Simulation summary

According to r2SCAN, Ge1 Rh2 Sn3 [Fmm2] (at the lattice parameters of Rh$_2$InSn$_3$) has a mean distance to the nearest neighbour of 2.792 Å and a mean distance from the Ge site to its 15 nearest neighbours of 3.230 Å.
According to r2SCAN, L12 CrPd$_3$ (uniaxial strain ∥ [001]: -1.5%, transverse dimensions constant) has a mean distance to the nearest neighbour of 2.733 Å, a shortest distance from Pd to its first shell of neighbours of 2.733 Å and a longest distance from Pd to its first shell of neighbours of 2.753 Å.
At the HSE06 level, Cd2Zn3S2Te3 [R3m] (+2.4% biaxial strain in the (0001) plane, other dimensions held) shows a mean distance to the nearest neighbour of 2.592 Å, a shortest distance from Zn to its first shell of neighbours of 2.355 Å and a longest distance from Zn to its first shell of neighbours of 2.685 Å.
At the r2SCAN+rVV10 level, Ge3 In2 S6 [R3m] (at the lattice parameters of Ge$_3$Bi$_2$S$_6$) shows a mean distance to the nearest neighbour of 2.546 Å and a mean distance from the In site to its 6 nearest neighbours of 2.677 Å.
At the r2SCAN level, In3B2As5 [Imm2] shows a mean distance to the nearest neighbour of 2.273 Å, a lattice constant a of 3.869 Å, a lattice constant b of 19.40 Å, a lattice constant c of 5.774 Å and a mean distance from the In site to its 4 nearest neighbours of 2.611 Å.
According to r2SCAN, Ge2 H6 Na1 Rb1 [Pm] (at the lattice parameters of KNaGe$_2$H$_6$) has a mean distance to the nearest neighbour of 1.811 Å and a mean distance from the Rb site to its 9 nearest neighbours of 2.875 Å.
According to r2SCAN, Al1 Ba4 Mg1 [P4/mmm] (at the lattice parameters of Ba$_4$MgIn) has a mean distance to the nearest neighbour of 3.681 Å and a mean distance from the Al site to its 8 nearest neighbours of 3.614 Å.
At the r2SCAN level, C3 V1 Zr2 [I4/mmm] (at the lattice parameters of Zr$_2$TiC$_3$) shows a mean distance to the nearest neighbour of 2.190 Å and a mean distance from the V site to its 6 nearest neighbours of 2.257 Å.
According to r2SCAN, Co1 Hf1 Mo1 Ti1 [P4mm] (at the lattice parameters of HfTiMoPt) has a mean distance to the nearest neighbour of 2.767 Å and a mean distance from the Co site to its 14 nearest neighbours of 2.974 Å.
At the r2SCAN level, As1 La2 P4 Sc3 [Imm2] (biaxially strained by +2.4% in the (010) plane, cell otherwise fixed) shows a mean distance to the nearest neighbour of 2.822 Å, a shortest distance from As to its first shell of neighbours of 2.771 Å and a longest distance from As to its first shell of neighbours of 3.051 Å.
At the HSE06 level, Cd1 P1 Rb1 [P6$_3$/mmc] (at the lattice parameters of KCdP) shows a mean distance to the nearest neighbour of 2.888 Å and a mean distance from the Rb site to its 12 nearest neighbours of 3.580 Å.
According to r2SCAN+rVV10, AuF (gold(I) fluoride) [I4/mmm] (remark: doubtful) has a mean distance to the nearest neighbour of 2.394 Å, a lattice constant c of 10.47 Å and a mean distance from the Au site to its first shell of neighbours of 2.394 Å.
At the r2SCAN level, Au3InSnBi [R3] (+5.4% shear strain between [11-20] and [1-100]) shows a mean distance to the nearest neighbour of 2.859 Å, a shortest distance from In to its first shell of neighbours of 2.860 Å and a longest distance from In to its first shell of neighbours of 3.177 Å.
According to r2SCAN, Al5 Mo3 [Cmmm] (at the lattice parameters of Ta$_3$Al$_5$) has a mean distance to the nearest neighbour of 2.722 Å and a mean distance from the Mo site to its 12 nearest neighbours of 2.854 Å.
At the r2SCAN level, C1 N1 Nb4 [Cmmm] (at the lattice parameters of Hf$_4$CN) shows a mean distance to the nearest neighbour of 2.232 Å and a mean distance from the Nb site to its 3 nearest neighbours of 2.258 Å.
At the r2SCAN level, PbTa$_2$O$_6$ (lead metatantalate) [C2/m] (remark: doubtful: two programs disagree under PBEsol) shows a mean distance to the nearest neighbour of 1.951 Å and a lattice constant a of 10.00 Å.